At the PBEsol level, P21/c-phase Hf0.5Zr0.5O2 with 3.12% of cation sites Ga, 3.12% of cation sites Sc and 1.56% of O sites vacant to compensate charge (stress-free, one quasi-random Hf15Zr15GaScO63 cell) (remark: not checked against measurements) shows a shortest edge of the pseudocubic cell of 5.116 Å, a middle edge of the pseudocubic cell of 5.179 Å and a longest edge of the pseudocubic cell of 5.274 Å.

At the transition-state theory on r2SCAN+rVV10 level, one Xe atom in P-doped silica glass (PSG, atomic P/Si = 1/8, Si32P4O74 supercell) (at one cell's bottleneck, in a ring of 11 Si, 1 P and 12 O atoms, centred 2.09 Å from the nearest atom of the undisturbed glass, closest contact Xe to O 2.76 Å) (remark: not checked against measurements; the glass is a bond-switching model; uncertain by an order of magnitude or more; a real film may be far more permeable) shows a log10 of the permeability in mol/(m s Pa) (that cell's, dilute gas, 25 °C) of -48.6, a log10 of the permeability in mol/(m s Pa) (that cell's, dilute gas, 200 °C) of -36.0, a log10 of the permeability in mol/(m s Pa) (that cell's, dilute gas, 400 °C) of -29.6 and a log10 of the permeability in mol/(m s Pa) (that cell's, dilute gas, 900 °C) of -23.0.

At the r2SCAN+rVV10 level, wurtzite-type AlN with scandium substituted on 25% of the cation sites ((0001) film at -1% biaxial strain, one quasi-random Al36Sc12N48 cell, uniform polarization reversal through the layered hexagonal structure) (remark: not checked against measurements) shows a switching barrier of 356.4 meV per formula unit and an energy of the reversed state relative to the start, with the dopants left in place of 4.1 meV per formula unit.

According to r2SCAN ΔSCF on HSE06 geometries, an O atom (bonded to 3 Al at 1.77 to 1.84 Å; 4.7 Å into the amorphous Al2O3 from the interface) in a stack of non-crystalline Al2O3 layer over a non-crystalline In3GaZn2O8 underlayer (remark: atoms' shifts narrowly missed their lab check; one small model of the interface; includes this model's interface dipole) has a core-level O 1s binding-energy shift (relative to the mean line inside the amorphous In3GaZn2O8) of 1.44 eV.

At the HSE06 level, substitutional F at the O site in low-density amorphous InGaZnO4 (ρ = 5.53 g/cm³) (at an O site originally bonded to Ga at 1.91 Å, Zn at 2.01 Å, Zn at 2.03 Å, Zn at 2.19 Å) (remark: a learned potential made the glass; not checked against measurements; one site in one model) shows a transition level below conduction band (+1/-1) of -0.47 eV.

According to transition-state theory on PBE0-D3(BJ), the gas-phase reaction Hf(NHtBu)(OMe)3 → Hf(NH2)(OMe)3 + Me2C=CH2 (remark: not checked against measurements) has a log10 of the high-pressure rate constant in s⁻¹ (200 °C) of -18.0, a log10 of the high-pressure rate constant in s⁻¹ (300 °C) of -12.5 and a log10 of the high-pressure rate constant in s⁻¹ (400 °C) of -8.6.

According to PBEsol ΔSCF on r2SCAN+rVV10 geometries, an N atom (bonded to 2 C and Si) of intact adsorbed SiH3(NiPr2) on p(2×2) asymmetric-dimer reconstruction of clean Si(100) (coverage 0.85 per nm²) (remark: not checked against measurements; at best metastable, as a reacted form is lower) has a core-level N 1s binding-energy shift (relative to N bonded to 2 C and Si in gaseous SiH3(NiPr2)) of 0.00 eV.

At the transition-state theory on rev-vdW-DF2//r2SCAN+rVV10 level, the reaction C5HF6O2* + H2O → Hhfac + OH* at a full inhibitor layer of hexafluoroacetylacetone (enol) (bound by Hhfac → C5HO2F6* + ½ H2; 2.5 per nm²) on clean Ru(0001) (1.57 nm² cell, gas at 10 Pa) (remark: r2SCAN+rVV10 missed its lab check on layers' densities and losses; includes a rearrangement of the surface) shows a Arrhenius activation energy of the reaction from the adsorbed state (250 °C) of 0.74 eV and a log10 of the rate constant of the reaction from the adsorbed state in s⁻¹ (250 °C) of 5.7.